formula & case & functional & remark & log10 of the pseudo-first-order rate constant in s⁻¹ at 100 Pa of co-reactant and 200 °C & log10 of the pseudo-first-order rate constant in s⁻¹ at 100 Pa of co-reactant and 300 °C & log10 of the pseudo-first-order rate constant in s⁻¹ at 100 Pa of co-reactant and 400 °C \\
\hline
gas-phase reaction CoCp(chd) + NH3 → Co(NH2)(chd) + CpH & chd: 1,3-cyclohexadiene & transition-state theory on CCSD(T)//PBE0-D3(BJ) & not checked against measurements; the saddle lies below the separated products; a ground state's spin is unsure; a large T1 diagnostic; the products need a change of spin; the barrier from the reactants' complex may be much higher & -21.1 & -16.9 & -14.0 \\